DFT results

With r2SCAN+rVV10, we obtain for the reaction Si-O + NH3 → Si-NH2 + H-O of one molecule with one Si-O bond in amorphous Hf2Si2O5N2 (at one 1.59 Å bond picked as typical, with the attacked Si bonded to 4 O, and the leaving O to 1 Si and 1 Hf at an angle of 129° to the bond) (remark: a learned potential made the glass; the highest of 2 saddles; a higher saddle may lie on the way) a zero-point energy (ZPE) contribution to the transition state energy, referenced to the isolated molecule and the empty glass of 0.04 eV.
With r2SCAN+rVV10, we obtain for the reaction Si-Si + HBr → Si-Br + H-Si of one molecule with one Si-Si bond in a-SiOₓ (x = 1.75, Si40O70 model) (at one representative 2.35 Å bond, attacked Si coordinated to 3 O and 1 Si, leaving Si coordinated to 3 O and 1 Si at 106°, 109° and 117° to that bond) (remark: the glass is a bond-switching model; other bonds change too) a zero-point energy (ZPE) contribution to the transition state energy, referenced to the isolated molecule and the empty glass of 0.05 eV and a zero-point vibrational energy correction to the reaction energy (isolated molecule and bare glass as reactants) of 0.10 eV.
Calculations on the reaction Ge-Se + H2O → Ge-OH + H-Se of one molecule with one Ge-Se bond in a-GeSe2 (at one 2.4 Å bond picked for a low product, with the attacked Ge bonded to 4 Se, and the leaving Se to 1 Se and 1 Ge at an angle of 108° to the bond) with r2SCAN+rVV10 (remark: a learned potential made the glass; a higher saddle may lie on the way) yield a zero-point energy (ZPE) contribution to the transition state energy, referenced to the isolated molecule and the empty glass of 0.04 eV.
With r2SCAN+rVV10, we obtain for the reaction Ga-O + H2 → Ga-H + H-O of one molecule with one Ga-O bond in a-Ga2O3 (at a typical 1.87 Å bond making Ga–O–Ga angles of 111° and 121°, target Ga bonded to 4 O, leaving O to 3 Ga) (remark: a learned potential made the glass; other bonds change too; reducing the cations instead may be far more favourable; rough, as the saddle's unstable mode wasn't resolved) a zero-point energy (ZPE) contribution to the transition state energy, referenced to the isolated molecule and the empty glass of 0.17 eV.
With r2SCAN+rVV10, we obtain for the etch step COF2(g) → COF (on 1 Ge and 1 Si) + F (on 1 Si) (COF2 breaking its C-F bond) on Si0.5Ge0.5(100) p(2×2), clean, with buckled (asymmetric) dimers (in-plane cell area of 1.22 nm²) (remark: one random arrangement of the alloy; the saddle covers only a later part of the step) a zero-point energy correction to the TS energy with respect to the isolated reactants of -0.01 eV.
With r2SCAN+rVV10, we obtain for the ligand transfer F* + SnCl4 → Cl* + SnFCl3, which hands Cl to a top In atom (originally bonded to 3 O and 3 F) on fluorinated (111) facet of bixbyite In2O3 carrying 3.4 F per square nanometre (cell area 1.78 nm²) a ZPE correction to the transition-state energy (vs. separated reactants) of 0.04 eV and a zero-point energy correction to the reaction energy, from separated reactants to separated products of 0.01 eV.